Calculated properties

Formula	Case	Functional	Remark	Rising-edge energy at 0.25 Mb in the O K-edge absorption spectrum [eV]	O K-edge XAS centroid (528–548 eV) [eV]	O K-edge NEXAFS peak position (1st of 3) [eV]	Energy position of oxygen K-edge XANES peak 2 of 3 [eV]	Energy position of peak 3 of 3 in the O K-edge absorption spectrum [eV]
amorphous InGaZnO4 of low density (5.53 g/cm³)	O atom (neighbours Ga at 1.80 Å (which has 4 O), Zn at 1.95 Å (4 O), In at 2.08 Å (3 O); 1.72 Å from the defect) at an O vacancy (charge 0; the missing O was bonded to 3 In and 1 Ga; nearest metals In at 2.2 Å, Ga at 2.2 Å, In at 2.4 Å, In at 2.8 Å and In at 3.0 Å), 1 eV broadening, energy scale calibrated to ZnO's measured peak	r²SCAN with a full core hole	such values missed their lab check; a learned potential made the glass	531.84	538.65	534.6	536.2	543.1